First-principles data

Y2IrZn [Fm-3m] | DFT (r2SCAN) | bulk modulus: 101 GPa
Ti3MnRh2 [P4/mmm] | DFT (r2SCAN) | bulk modulus: 204 GPa
MnSb2F8 [C2/m] | r²SCAN+U+rVV10 | bulk modulus: 40 GPa
Sr4ZnTi3O12 [Im-3m] | DFT (r2SCAN) | bulk modulus: 157 GPa
Sr3Ir2In3 [Cmcm] | DFT (r2SCAN) | bulk modulus: 52 GPa
Ti6AlAs2 [P-62m] | DFT (r2SCAN) | bulk modulus: 134 GPa
MgVAsO6 [P-31c] | DFT (r2SCAN) | bulk modulus: 145 GPa
La2Pd4CuGa3 [P-4m2] | DFT (r2SCAN) | bulk modulus: 107 GPa